First-principles data

crystal; symmetry; case; theory; ΔHf [eV per atom]
tetragonal TaNbAu8Ag2; P4/mmm; superlattice with a 2 + 2 repeat; r²SCAN; -0.1